Computed values

At the DFT (r2SCAN) level, Ni diffusion along the Σ7 (321)[-111] symmetric tilt grain boundary in bcc W (remark: this method missed its lab check) shows a ΔE for moving the solute from its most stable bulk W site to the segregation site (negative = downhill) of -1.43 eV.